Computed values

crystal & symmetry & system & method & remark & result \\
\hline
CuGePS & R3m & holes & r²SCAN with spin–orbit coupling & The undoped crystal's own electrons and holes change the coefficient by 10 μV/K or more up to 10¹⁹ per cm³ at 300 K, up to 10²⁰ at 600 K and up to 10²⁰ at 900 K, and the second set's often at heavier doping and lower temperature too. Those values, of which some even have their sign reversed, hang on the gap, and on giving electrons and holes the same relaxation time. r2SCAN usually makes a gap too narrow. HSE06 gives these bands a gap of 0.63 eV & Seebeck coefficient (1e+18 cm⁻³ doping, 600 K) -77 μV K⁻¹; Seebeck coefficient (1e+19 cm⁻³ doping, 600 K) -60 μV K⁻¹; Seebeck coefficient (1e+20 cm⁻³ doping, 600 K) 90 μV K⁻¹; Seebeck coefficient (1e+21 cm⁻³ doping, 600 K) 75 μV K⁻¹ \\
ZnInAlSe4 & I-4 & holes & r²SCAN with spin–orbit coupling & - & Seebeck coefficient (1e+18 cm⁻³ doping, 600 K) 656 μV K⁻¹; Seebeck coefficient (1e+19 cm⁻³ doping, 600 K) 460 μV K⁻¹; Seebeck coefficient (1e+20 cm⁻³ doping, 600 K) 276 μV K⁻¹; Seebeck coefficient (1e+21 cm⁻³ doping, 600 K) 132 μV K⁻¹ \\
BaSi₂O₂N₂ & #60 & hole carriers & r²SCAN with spin–orbit coupling & - & Seebeck coefficient (1e+18 cm⁻³ doping, 600 K) 706 μV K⁻¹; Seebeck coefficient (1e+19 cm⁻³ doping, 600 K) 508 μV K⁻¹; Seebeck coefficient (1e+20 cm⁻³ doping, 600 K) 314 μV K⁻¹; Seebeck coefficient (1e+21 cm⁻³ doping, 600 K) 150 μV K⁻¹ \\
CsCO₂N₅ & #15 & conduction electrons & HSE06 with spin–orbit coupling & The electrons are so heavy that they may hop rather than move in bands, which the calculation assumes & Seebeck coefficient (1e+18 cm⁻³ doping, 600 K) -851 μV K⁻¹; Seebeck coefficient (1e+19 cm⁻³ doping, 600 K) -652 μV K⁻¹; Seebeck coefficient (1e+20 cm⁻³ doping, 600 K) -454 μV K⁻¹; Seebeck coefficient (1e+21 cm⁻³ doping, 600 K) -257 μV K⁻¹ \\
CuAgSr₂Se₂F₂ & #115 & conduction electrons & HSE06 with spin–orbit coupling & - & Seebeck coefficient (1e+18 cm⁻³ doping, 600 K) -427 μV K⁻¹; Seebeck coefficient (1e+19 cm⁻³ doping, 600 K) -235 μV K⁻¹; Seebeck coefficient (1e+20 cm⁻³ doping, 600 K) -84 μV K⁻¹ \\
AlGaTe₃ & #9 & conduction electrons & HSE06 with spin–orbit coupling & - & Seebeck coefficient (1e+18 cm⁻³ doping, 600 K) -483 μV K⁻¹; Seebeck coefficient (1e+19 cm⁻³ doping, 600 K) -289 μV K⁻¹; Seebeck coefficient (1e+20 cm⁻³ doping, 600 K) -126 μV K⁻¹; Seebeck coefficient (1e+21 cm⁻³ doping, 600 K) -60 μV K⁻¹ \\
bridgmanite (MgSiO₃) & - & conduction electrons & r²SCAN with spin–orbit coupling & - & Seebeck coefficient (1e+18 cm⁻³ doping, 600 K) -480 μV K⁻¹; Seebeck coefficient (1e+19 cm⁻³ doping, 600 K) -285 μV K⁻¹; Seebeck coefficient (1e+20 cm⁻³ doping, 600 K) -115 μV K⁻¹ \\
Y4N2Se2S & C2/m & electrons & r²SCAN with spin–orbit coupling & - & Seebeck coefficient (1e+18 cm⁻³ doping, 600 K) -649 μV K⁻¹; Seebeck coefficient (1e+19 cm⁻³ doping, 600 K) -450 μV K⁻¹; Seebeck coefficient (1e+20 cm⁻³ doping, 600 K) -252 μV K⁻¹; Seebeck coefficient (1e+21 cm⁻³ doping, 600 K) -63 μV K⁻¹ \\
VTaCu₆S₈ & #115 & conduction electrons & r²SCAN with spin–orbit coupling & The undoped crystal's own electrons and holes change the coefficient by 10 μV/K or more up to 10¹⁸ per cm³ at 900 K, and the second set's often at heavier doping and lower temperature too. Those values hang on the gap, and on giving electrons and holes the same relaxation time. r2SCAN usually makes a gap too narrow. HSE06 gives these bands a gap of 2.14 eV & Seebeck coefficient (1e+18 cm⁻³ doping, 600 K) -716 μV K⁻¹; Seebeck coefficient (1e+19 cm⁻³ doping, 600 K) -518 μV K⁻¹; Seebeck coefficient (1e+20 cm⁻³ doping, 600 K) -324 μV K⁻¹; Seebeck coefficient (1e+21 cm⁻³ doping, 600 K) -149 μV K⁻¹ \\
PtIn6Ga2O8 & Fm-3m & electrons & r²SCAN with spin–orbit coupling & The undoped crystal's own electrons and holes change the coefficient by 10 μV/K or more up to 10¹⁸ per cm³ at 900 K, and the second set's often at heavier doping and lower temperature too. Those values hang on the gap, and on giving electrons and holes the same relaxation time. r2SCAN usually makes a gap too narrow. HSE06 gives these bands a gap of 1.47 eV & Seebeck coefficient (1e+18 cm⁻³ doping, 600 K) -333 μV K⁻¹; Seebeck coefficient (1e+19 cm⁻³ doping, 600 K) -155 μV K⁻¹; Seebeck coefficient (1e+20 cm⁻³ doping, 600 K) -51 μV K⁻¹ \\
AuNa₂KO₂ & #58 & hole carriers & HSE06 with spin–orbit coupling & The holes are so heavy that they may hop rather than move in bands, which the calculation assumes & Seebeck coefficient (1e+18 cm⁻³ doping, 600 K) 829 μV K⁻¹; Seebeck coefficient (1e+19 cm⁻³ doping, 600 K) 631 μV K⁻¹; Seebeck coefficient (1e+20 cm⁻³ doping, 600 K) 432 μV K⁻¹; Seebeck coefficient (1e+21 cm⁻³ doping, 600 K) 232 μV K⁻¹ \\
CsAgN₂O₆ & #12 & conduction electrons & r²SCAN with spin–orbit coupling & - & Seebeck coefficient (1e+18 cm⁻³ doping, 600 K) -770 μV K⁻¹; Seebeck coefficient (1e+19 cm⁻³ doping, 600 K) -571 μV K⁻¹; Seebeck coefficient (1e+20 cm⁻³ doping, 600 K) -373 μV K⁻¹; Seebeck coefficient (1e+21 cm⁻³ doping, 600 K) -176 μV K⁻¹ \\
HgCaO₂ & #166 & conduction electrons & HSE06 with spin–orbit coupling & - & Seebeck coefficient (1e+18 cm⁻³ doping, 600 K) -686 μV K⁻¹; Seebeck coefficient (1e+19 cm⁻³ doping, 600 K) -488 μV K⁻¹; Seebeck coefficient (1e+20 cm⁻³ doping, 600 K) -292 μV K⁻¹; Seebeck coefficient (1e+21 cm⁻³ doping, 600 K) -117 μV K⁻¹ \\
YOF & #70 & hole carriers & r²SCAN with spin–orbit coupling & - & Seebeck coefficient (1e+18 cm⁻³ doping, 600 K) 802 μV K⁻¹; Seebeck coefficient (1e+19 cm⁻³ doping, 600 K) 604 μV K⁻¹; Seebeck coefficient (1e+20 cm⁻³ doping, 600 K) 407 μV K⁻¹; Seebeck coefficient (1e+21 cm⁻³ doping, 600 K) 215 μV K⁻¹ \\
B2 RuHf & - & conduction electrons & r²SCAN with spin–orbit coupling & The undoped crystal's own electrons and holes change the coefficient by 10 μV/K or more up to 10²¹ per cm³ at 300 K, up to 10²¹ at 600 K and up to 10²¹ at 900 K, and the second set's often at heavier doping and lower temperature too. Those values, of which some even have their sign reversed, hang on the overlap, and on giving electrons and holes the same relaxation time & Seebeck coefficient (1e+18 cm⁻³ doping, 600 K) 9 μV K⁻¹; Seebeck coefficient (1e+19 cm⁻³ doping, 600 K) 9 μV K⁻¹; Seebeck coefficient (1e+20 cm⁻³ doping, 600 K) 9 μV K⁻¹; Seebeck coefficient (1e+21 cm⁻³ doping, 600 K) 3 μV K⁻¹ \\
BaSb₃ & #12 & hole carriers & HSE06 with spin–orbit coupling & - & Seebeck coefficient (1e+18 cm⁻³ doping, 600 K) 4 μV K⁻¹; Seebeck coefficient (1e+19 cm⁻³ doping, 600 K) 4 μV K⁻¹; Seebeck coefficient (1e+20 cm⁻³ doping, 600 K) 8 μV K⁻¹; Seebeck coefficient (1e+21 cm⁻³ doping, 600 K) 13 μV K⁻¹ \\
CdCl₂ & #166 & conduction electrons & HSE06 with spin–orbit coupling & - & Seebeck coefficient (1e+18 cm⁻³ doping, 600 K) -456 μV K⁻¹; Seebeck coefficient (1e+19 cm⁻³ doping, 600 K) -262 μV K⁻¹; Seebeck coefficient (1e+20 cm⁻³ doping, 600 K) -99 μV K⁻¹ \\
Ag2SnSiTe4 & Fmm2 & holes & HSE06 with spin–orbit coupling & - & Seebeck coefficient (1e+18 cm⁻³ doping, 600 K) 601 μV K⁻¹; Seebeck coefficient (1e+19 cm⁻³ doping, 600 K) 406 μV K⁻¹; Seebeck coefficient (1e+20 cm⁻³ doping, 600 K) 220 μV K⁻¹; Seebeck coefficient (1e+21 cm⁻³ doping, 600 K) 84 μV K⁻¹ \\
RbPO₂F₂ & #62 & conduction electrons & HSE06 with spin–orbit coupling & - & Seebeck coefficient (1e+18 cm⁻³ doping, 600 K) -501 μV K⁻¹; Seebeck coefficient (1e+19 cm⁻³ doping, 600 K) -306 μV K⁻¹; Seebeck coefficient (1e+20 cm⁻³ doping, 600 K) -129 μV K⁻¹ \\
scheelite-type WCaO₄ & - & conduction electrons & HSE06 with spin–orbit coupling & - & Seebeck coefficient (1e+18 cm⁻³ doping, 600 K) -761 μV K⁻¹; Seebeck coefficient (1e+19 cm⁻³ doping, 600 K) -562 μV K⁻¹; Seebeck coefficient (1e+20 cm⁻³ doping, 600 K) -366 μV K⁻¹; Seebeck coefficient (1e+21 cm⁻³ doping, 600 K) -181 μV K⁻¹ \\
Sn₂ZnBaF₈ & #2 & conduction electrons & r²SCAN with spin–orbit coupling & - & Seebeck coefficient (1e+18 cm⁻³ doping, 600 K) -693 μV K⁻¹; Seebeck coefficient (1e+19 cm⁻³ doping, 600 K) -496 μV K⁻¹; Seebeck coefficient (1e+20 cm⁻³ doping, 600 K) -303 μV K⁻¹; Seebeck coefficient (1e+21 cm⁻³ doping, 600 K) -139 μV K⁻¹ \\
Li3In2(PO4)3 & R-3 & holes & r²SCAN with spin–orbit coupling & The holes are so heavy that they may hop rather than move in bands, which the calculation assumes & Seebeck coefficient (1e+18 cm⁻³ doping, 600 K) 810 μV K⁻¹; Seebeck coefficient (1e+19 cm⁻³ doping, 600 K) 612 μV K⁻¹; Seebeck coefficient (1e+20 cm⁻³ doping, 600 K) 414 μV K⁻¹; Seebeck coefficient (1e+21 cm⁻³ doping, 600 K) 216 μV K⁻¹ \\
CuSrAs & #194 & hole carriers & HSE06 with spin–orbit coupling & - & Seebeck coefficient (1e+18 cm⁻³ doping, 600 K) 365 μV K⁻¹; Seebeck coefficient (1e+19 cm⁻³ doping, 600 K) 252 μV K⁻¹; Seebeck coefficient (1e+20 cm⁻³ doping, 600 K) 116 μV K⁻¹ \\
TiAg₂F₆ & #162 & conduction electrons & HSE06 with spin–orbit coupling & The electrons are so heavy that they may hop rather than move in bands, which the calculation assumes & Seebeck coefficient (1e+18 cm⁻³ doping, 600 K) -863 μV K⁻¹; Seebeck coefficient (1e+19 cm⁻³ doping, 600 K) -664 μV K⁻¹; Seebeck coefficient (1e+20 cm⁻³ doping, 600 K) -466 μV K⁻¹; Seebeck coefficient (1e+21 cm⁻³ doping, 600 K) -268 μV K⁻¹ \\